Calculated properties

the aqueous cleavage of the Si-O bond of SiH3-OSiH3 (a cluster model of hydrogen silsesquioxane) by F⁻ (3 further explicit waters, etchant at 1 mol/L, associative path) was studied in PBE0-D3(BJ)/SMD//B3LYP-D4 (remark: this method missed its lab check; the change with temperature is unreliable; rough, as its top isn't a saddle), where its log10 of the Eyring rate per bond in s⁻¹ (80 °C, 1 mol/L of etchant) equals 1.5.
Within RPBE//r²SCAN+rVV10, the reaction In (adatom) + Si (top layer) → In (top layer) + Si (adatom) (incorporation of an adatom) on clean Si(001)-2×1 at an in-plane strain of −1.5% (2.29 nm² slab cell) (remark: not checked against measurements) is found to have an incorporation energy (negative if favourable) of 0.79 eV.
epitaxial Pt strained to the in-plane lattice of Ag(100) was studied in RPBE (remark: the same calculation in r2SCAN+rVV10 missed its lab check on wetting), where its energy per atom to add monolayer 1 from the unstrained bulk metal (negative if it wets) equals 0.66 eV, its energy per atom to add monolayer 2 from the unstrained bulk metal equals 0.10 eV, its energy per atom to add monolayer 3 from the unstrained bulk metal equals -0.01 eV, its change in surface energy from the first monolayer, against the bulk metal equals 1.19 J/m², its binding energy per atom of the first monolayer against free atoms (positive if bound) equals 4.17 eV and its energy per atom to bury the first monolayer under the substrate's top layer equals -0.56 eV.
Within PBEsol ΔSCF on HSE06 geometries, an O atom (bonded to 2 Si at 1.64 to 1.65 Å with an angle of 141°; 0.1 Å into the Si from the interface) in a stack of HfSiO4-covered Si(001) (remark: atoms' shifts narrowly missed their lab check; one small model of the interface; includes this model's interface dipole) is found to have a core-level O 1s binding-energy shift (relative to the mean line inside the amorphous HfSiO4) of -0.40 eV, an initial-state part of the O 1s shift (relative to the mean line inside the amorphous HfSiO4) of 0.17 eV and a final-state (screening) part of the O 1s shift (relative to the mean line inside the amorphous HfSiO4) of -0.57 eV.
A Si atom (bonded to 1 O at 1.66 Å and 3 Si at 2.36 to 2.41 Å; 0.8 Å into the Si from the interface) in a stack of SiO2 on Si(001) (model 3) was studied in HSE06 (remark: one small model of the interface), where its intrinsic-atomic-orbital (IAO) charge of Si (ground state) equals 0.59 e.
In at the Cu Σ3 (112)[1-10] symmetric tilt GB (fcc) (replacing Cu at the most compressed boundary site, coverage of one solute atom per 0.63 nm²) was studied in r²SCAN (remark: this method missed its lab check), where its segregation energy from a substitutional site in bulk Cu (negative if bound) equals 0.26 eV.
the fcc Rh Σ7(321)[-111] symmetric tilt GB with P solute (interstitial solute, 3.7×10¹⁴ atoms/cm²) was studied in r²SCAN, where its shortest P-Rh distance equals 2.29 Å, its Bader charge of the P solute equals 0.09 e and its expansion normal to the boundary, relative to the clean one equals 0.35 Å.
Within harmonic transition-state theory on r²SCAN+rVV10//rev-vdW-DF2, SiClF2_ads → SiClF_ads + F_ads on silicon-terminated TaSi2(10-12) (remark: the same calculation in rev-vdW-DF2 missed its lab check on barriers) is found to have a log10 of the forward rate constant in s⁻¹ (200 °C) of 9.0, a log10 of the forward rate constant in s⁻¹ (300 °C) of 9.8 and a log10 of the forward rate constant in s⁻¹ (400 °C) of 10.4.
the surface dissociation step CH3OH* + * → CH3O* + H* on Co/Si-terminated CoSi2(110) was studied in harmonic transition-state theory on rev-vdW-DF2 (remark: this method missed its lab check on barriers), where its log10 of the forward rate constant in s⁻¹ (200 °C) equals 9.8, its log10 of the forward rate constant in s⁻¹ (300 °C) equals 10.3, its log10 of the forward rate constant in s⁻¹ (400 °C) equals 10.7, its log10 of the backward rate constant in s⁻¹ (300 °C, per site at unit coverages) equals 1.3 and its log10 of the reaction probability per collision from the gas (300 °C) equals -0.7.
Within rev-vdW-DF2, the reaction SiHBr2* → SiHBr* + Br* on Mo(111) (remark: a reactant or product has no intact minimum; further bonds break past the saddle) is found to have a Si-Br distance in the transition state (breaking bond) of 2.89 Å, a magnitude of the transition state's imaginary frequency (rigid slab) of 102 cm-1, a net Bader charge on the adsorbate in the transition state of -0.79 e and a zero-point correction to the forward barrier of -0.02 eV.
Within LAK on r²SCAN geometries, an O atom (bonded to 3 In; 2.85 Å from the defect) at interstitial H (charge +1; as a hydroxyl; nearest metals Ga at 2.4 Å, In at 2.5 Å, Ga at 2.5 Å, In at 2.5 Å and In at 2.6 Å) in In-Ga-O in the amorphous phase (In:Ga at. ratio 3:1) (remark: such values missed their lab check; a learned potential made the glass; the structure isn't a minimum in HSE06) is found to have a quadrupole coupling C_Q of ¹⁷O of 5.74 MHz.
Within r²SCAN+rVV10, tetragonal (P42/nmc) ZrO2 with uncompensated vacancies on 3.12% of the O sites (clamped to the polar phase's (111) plane at +2% biaxial strain, in its own lowest orientation, Zr32O62 cell) is found to have an effective coordination number of Zr of 6.2, a mean bond length of Zr of 2.149 Å, an effective coordination number of O of 3.2 and a mean bond length of O of 2.148 Å.